DFT results

## CaAg3In2 in P6/mmm
r2SCAN results
bulk modulus K: 66 GPa

## BaMnCuAs₂ (001) in No. 129
r2SCAN results
surface energy per unit area: 0.64 J m⁻²

## Al₅Sb₃Te₃ in No. 8
r2SCAN results
ion-clamped dielectric constant (r²SCAN): 8.90

## NaLiAu₂Ge₂ in No. 44
r2SCAN, harmonic results
lowest Γ-point optical phonon frequency (r2SCAN, negative if imaginary): 51 cm⁻¹
frequency of the top phonon branch at Γ at the r2SCAN level, ignoring LO-TO splitting: 226 cm⁻¹
r2SCAN frequency of the softest cell-doubling mode (imaginary shown as negative): 36 cm⁻¹
r2SCAN most negative phonon frequency (0 if no imaginary modes): 0 cm⁻¹
highest frequency in the r²SCAN phonon dispersion: 234 cm⁻¹
r²SCAN mean phonon frequency: 138 cm⁻¹

## Mg2Cd2TeSe3 in C2, interstitial Li
r2SCAN+rVV10 results
relaxation volume of one Li interstitial: 18.6 Å^3
change in total magnetization of the cell upon insertion of one Li atom: 0.00 Bohr magnetons

## Gd₂Co₂AlC in No. 71
r2SCAN results
remark: the magnetic order is undecided
largest atomic magnetic moment: 7.01 Bohr magnetons
saturation magnetization: 0.00 T
magnitude of the spin polarisation P at the Fermi energy: 0.00 %
energy gain of the FM state over the most stable alternative spin configuration: -2 meV per magnetic atom

## TiNi₆Zn₅ (001) in No. 10, spin polarisation off
r2SCAN results
work function φ: 4.82 eV

## Hf3Ti2Sb3 in P63/mcm, (10-10) surface
r2SCAN results
work function φ: 4.38 eV

## Li₂MnI₆ in No. 148
HSE06 results
calculated smallest valence-to-conduction band separation at the same k-point: 0.72 eV

## monoclinic vanadium dioxide (111̄) in No. 14
r2SCAN+U+rVV10 results
ionisation energy: 6.44 eV

## Li₂ZnSnTe₄ in No. 121
HSE06+D3 results
total magnetic moment per atom: 0.00 μB per atom

## CdPtRh2O6 in Cmmm
r2SCAN results
total magnetic moment per atom: 0.15 μB per atom

## La₃Mg₃Ru₂ in No. 123
r2SCAN results
ρ: 5.74 g cm⁻³
energy relative to the most stable decomposition products: 119 meV atom⁻¹
atomisation energy per atom: 3.81 eV per atom
N(EF): 0.48 per eV per atom

## Y7Ni4ScF32 in Cm
r2SCAN+U results
remark: the magnetic order is undecided
total magnetic moment per atom: 0.00 μB per atom

## ScZr₂In in No. 139
r2SCAN results
shear modulus G: 46 GPa
elastic modulus: 117 GPa

## CuMg₈Cd₁₆Zn₇Se₃₂ in No. 5
r2SCAN+rVV10 results
shear modulus G: 16 GPa
elastic modulus: 45 GPa

## Sc₂Ru in No. 139
r2SCAN results
average volume per atom: 19.8 Å^3/atom

## Sr₃MnTiO₇ in No. 63
r2SCAN+U results
largest atomic magnetic moment: 2.55 Bohr magnetons
saturation magnetization: 0.00 T
energy gain of the FM state over the most stable alternative spin configuration: -12 meV per magnetic atom

## InTi₃N₂ (0001) in No. 194, slab: large
r2SCAN results
E_ads(F) from r2SCAN: -1.85 eV

## Y₃Co₂Ge₄ in No. 12
r2SCAN results
ρ: 6.62 g cm⁻³
energy relative to the most stable decomposition products: 19 meV atom⁻¹
atomisation energy per atom: 4.87 eV per atom
N(EF): 0.46 per eV per atom

## strontium cerate (001) in No. 62
r2SCAN results
surface energy per unit area: 0.97 J m⁻²

## Y₃Au₄Zn₂ in No. 38
r2SCAN results
total magnetic moment per atom: 0.00 μB per atom

## BaDyFe4O7 in P1, interstitial B
r2SCAN+U results
remark: 4f moments left out
relaxation volume of one B interstitial: 11.6 Å^3
change in total magnetization of the cell upon insertion of one B atom: -3 Bohr magnetons

## olivine lithium manganese arsenate
r2SCAN+U results
bulk modulus K: 83 GPa